{"compound": "cubic yttrium oxide", "system": "F-Si pair (F_O–Si_Y), charge +2, on the Y site with 6 O at 2.25 to 2.33 Å, atom: Si with 4 O at 1.68 to 1.69 Å, part of the defect", "method": "DFT (r2SCAN)", "Bader charge of Si (ground state) [e]": 3.16}
{"compound": "amorphous SiO2 with a surface OH density of 4.1 nm⁻²", "system": "Si atom (in a molecule with no bond to the surface; bonded to 2 C and 2 Cl) of intact adsorbed SiMe2Cl2, adsorbate coverage of 0.69 per nm²", "method": "r2SCAN on r2SCAN+rVV10 geometries", "remark": "one small patch, and a learned potential made the glass; the surface is metastable, as it has a lower form", "Bader charge of Si (ground state) [e]": 2.80, "Bader charge of Si (with the core hole, counting its charge) [e]": 1.96, "adsorbate's gain of Bader electrons with the core hole (which overstates the charge transfer)": 0.06}
{"compound": "anatase TiO2(001) hydroxylated to 4.7 terminal OH groups/nm²", "system": "Si atom (in ClH2Si; bonded to 2 H and Cl, and to O of the surface) of the adsorbed product of the step O-H* + SiH2Cl2 → O-SiH2Cl* + HCl, adsorbate coverage of 0.78 per nm²", "method": "r2SCAN on r2SCAN+rVV10 geometries", "remark": "the real surface's full reconstruction is left out; the product may have lower forms", "Bader charge of Si (ground state) [e]": 2.84, "Bader charge of Si (with the core hole, counting its charge) [e]": 2.31, "adsorbate's gain of Bader electrons with the core hole (which overstates the charge transfer)": 0.26}
{"compound": "β-Si3N4(0001) (6.0 NH2/nm², 6.0 NH/nm²)", "system": "Si atom (in C6H18N3Si; bonded to 3 N, and to N of the surface) of the adsorbed product of the step N-H* + SiH(NMe2)3 → N-Si(NMe2)3* + H2, adsorbate coverage of 0.67 per nm²", "method": "r2SCAN on r2SCAN+rVV10 geometries", "remark": "the product may have lower forms", "Bader charge of Si (ground state) [e]": 3.08, "Bader charge of Si (with the core hole, counting its charge) [e]": 3.07, "adsorbate's gain of Bader electrons with the core hole (which overstates the charge transfer)": 0.30}
{"compound": "fluorinated m-HfO2(001) with 7.6 bridging F/nm²", "system": "Si atom (in SiH3; bonded to 3 H, and to O of the surface) of reacted trisilylamine (split into H6NSi2 (on Hf) and SiH3 (on O)), adsorbate coverage of 0.95 per nm²", "method": "r2SCAN on r2SCAN+rVV10 geometries", "remark": "one of several forms of this termination; the surface is metastable, as it has a lower form; other products may be lower", "Bader charge of Si (ground state) [e]": 2.77, "Bader charge of Si (with the core hole, counting its charge) [e]": 2.15, "adsorbate's gain of Bader electrons with the core hole (which overstates the charge transfer)": 0.29}
{"compound": "4H-silicon carbide", "system": "Be on the C site (Be_C), 4H polytype, charge +2, on the C site with 4 Si at 1.89 Å, atom: Si with 3 C at 1.86 to 2.10 Å and 1 Be at 2.44 Å, 1.8 Å from the defect", "method": "DFT (r2SCAN)", "Bader charge of Si (ground state) [e]": 1.90, "change in the Bader charge of Si (from the perfect crystal) [e]": -0.83}
{"compound": "zircon (ZrSiO4)", "system": "La-vacancy pair (La_Zr–V_O), charge -1, atom: Si with 3 O at 1.67 to 1.69 Å, 1.5 Å from the defect", "method": "DFT (r2SCAN)", "remark": "the vacancy's electrons may be shared out unevenly", "Bader charge of Si (ground state) [e]": 1.88, "change in the Bader charge of Si (from the perfect crystal) [e]": -1.31}
{"compound": "bare hexagonal La2O3(0001)", "system": "Si atom (in H2ISi; bonded to 2 H and I, and to O of the surface) of reacted SiH2I2 (split into H2ISi (on La and O) and I (on La)), coverage 0.83 per nm²", "method": "r2SCAN on r2SCAN+rVV10 geometries", "remark": "other products may be lower; a little less sure, as it converged slowly", "Bader charge of Si (with the core hole, counting its charge) [e]": 1.83, "adsorbate's gain of Bader electrons with the core hole (which overstates the charge transfer)": 0.31}